First-principles data

optB88-vdW run on AlTiSe (P4/nmm), at the lattice parameters of ZrAlSe finished: density of states within about 0.2 eV of the Fermi level = 0.759 states/eV per atom
DFT-HSE06 run on Tl2HSBr (P4mm), on the lattice of Tl2HSI finished: calculated smallest direct gap = 2.663 eV
DFT-HSE06 run on LaGdN₂ (R3̄m) (remark: doubtful) finished: calculated band gap = 0.56 eV
PET-OMat-S (machine-learned potential) run on PbGe₂Si₇ (R3m) finished: volume = 22.8 Å³/atom
DFT-r2SCAN run on TiNb2Mo3 (Cmm2), +3.6% biaxial strain in the (100) plane, other dimensions held (remark: without LO-TO splitting) finished: top optical phonon = 214 cm-1
CAM-B3LYP run on MgHg2S3 (P3m1) finished: elastic constant C33 = 101.6 GPa, elastic constant C44 = 18.64 GPa, Poisson's ratio (Hill average) = 0.345, longitudinal speed of sound in a polycrystal = 3.936 km/s, transverse speed of sound in a polycrystal = 1.913 km/s, elastic Debye temperature = 218.8 K
DFT-HSE06 run on NiCu₂Co (C2/m) (remark: doubtful) finished: volume = 11.7 Å³/atom
DFT-PBEsol run on K3NaC4N4 (Fmm2) finished: mean electronic relative permittivity = 2.152, long-wavelength refractive index (mean over directions) = 1.467